compound	case	functional	remark	Zn 1s binding energy shift in the initial-state approximation, relative to the Zn mean in the pristine film [eV]	defect-induced initial-state shift in the Zn 1s binding energy of the same atom [eV]
amorphous In-Ga-Zn-O (In:Ga:Zn = 4:2:3)	Zn atom (bonded to 4 O and 1 H; to 4 O without the defect; 1.75 Å from the defect) at an O vacancy with one H 2.8 Å away (charge -1; as H on metal; the missing O was bonded to 3 In; the metals nearest to the vacant site are In at 1.9 Å, In at 2.0 Å, In at 2.5 Å, In at 3.1 Å and In at 3.2 Å)	r2SCAN	not checked against measurements; a learned potential made the glass; metals trap two of the electrons, and in HSE06 such forms are almost never as stable as charge +1; without the cell's charged background, about 0.2 eV higher per unit of positive charge; with the core hole its sign may differ	-0.08	0.02
In-Zn-O in the amorphous phase (In:Zn at. ratio 1:3)	Zn atom (bonded to 3 O and 1 H; to 4 O without the defect; 1.65 Å from the defect) at an O vacancy holding one H (charge -1; as H on metal; the missing O was bonded to 1 In and 3 Zn; nearest metals Zn at 1.9 Å, Zn at 2.0 Å, Zn at 2.1 Å, In at 2.2 Å and Zn at 3.1 Å)	r2SCAN	not checked against measurements; a learned potential made the glass; it may ionize in a larger cell; metals trap two of the electrons, and in HSE06 such forms are almost never as stable as charge +1; without the cell's charged background, about 0.2 eV higher per unit of positive charge; with the core hole its sign may differ	0.64	0.55
In-Zn-O in the amorphous phase (In:Zn at. ratio 1:2)	Zn atom (neighbours O at 1.95, 1.96, 1.98 and 1.99 Å; nearest metal Zn at 2.81 Å; 2.31 Å from the defect) at interstitial H (charge +1; as a hydroxyl; nearest metals Zn at 2.3 Å, Zn at 2.4 Å, Zn at 2.6 Å, Zn at 2.6 Å and Zn at 2.6 Å)	r2SCAN	not checked against measurements; a learned potential made the glass; without the cell's charged background, about 0.2 eV higher per unit of positive charge; with the core hole its sign may differ	0.52	0.35
In-Zn-O in the amorphous phase (In:Zn at. ratio 1:1)	Zn atom (bonded to 4 O; 2.86 Å from the defect) at interstitial H (charge +1; as a hydroxyl; nearest metals Zn at 2.5 Å, Zn at 2.5 Å, In at 2.6 Å, Zn at 2.9 Å and Zn at 2.9 Å)	r2SCAN	not checked against measurements; a learned potential made the glass; without the cell's charged background, about 0.2 eV higher per unit of positive charge; with the core hole its sign may differ	0.24	0.19
amorphous In-Ga-Zn oxide (In:Ga:Zn = 1:3:6)	Zn atom (bonded to 4 O; 3.39 Å from the defect) (the lower in shift of 2 such) at an O vacancy holding one H (charge -1; as H on metal; the missing O was bonded to 1 Ga and 2 Zn; nearest metals Ga at 1.8 Å, Zn at 1.9 Å, Zn at 2.5 Å, Ga at 2.9 Å and Zn at 3.4 Å)	r2SCAN	not checked against measurements; a learned potential made the glass; it may ionize in a larger cell; metals trap two of the electrons, and in HSE06 such forms are almost never as stable as charge +1; without the cell's charged background, about 0.2 eV higher per unit of positive charge; with the core hole its sign may differ	-0.06	0.19
Ga-Zn-O in the amorphous phase (Ga:Zn at. ratio 1:5)	Zn atom (bonded to 4 O; 3.94 Å from the defect) at an O vacancy (charge 0; the missing O was bonded to 1 Ga and 3 Zn; nearest metals Zn at 1.4 Å, Zn at 1.8 Å, Zn at 1.9 Å, Ga at 3.0 Å and Zn at 3.4 Å)	r2SCAN	not checked against measurements; a learned potential made the glass; includes a lasting rearrangement of the glass; with the core hole its sign may differ	0.15	-0.15
In-Zn-O in the amorphous phase (In:Zn at. ratio 5:1)	Zn atom (bonded to 4 O; 2.70 Å from the defect) at an O vacancy holding one H (charge -1; as H on metal; the missing O was bonded to 3 In; nearest metals In at 1.7 Å, In at 1.9 Å, In at 2.3 Å, Zn at 3.0 Å and In at 3.8 Å)	r2SCAN	not checked against measurements; a learned potential made the glass; it may ionize in a larger cell; metals trap two of the electrons, and in HSE06 such forms are almost never as stable as charge +1; without the cell's charged background, about 0.2 eV higher per unit of positive charge; with the core hole its sign may differ	0.12	0.02
Ga-Zn-O in the amorphous phase (Ga:Zn at. ratio 2:1)	Zn atom (bonded to 4 O; 2.34 Å from the defect) at interstitial H (charge -1; as a hydroxyl; nearest metals Zn at 2.3 Å, Ga at 2.4 Å, Ga at 2.5 Å, Ga at 2.7 Å and Ga at 2.8 Å)	r2SCAN	not checked against measurements; a learned potential made the glass; metals trap two of the electrons; includes a lasting rearrangement of the glass; without the cell's charged background, about 0.2 eV higher per unit of positive charge; with the core hole its sign may differ	0.38	0.55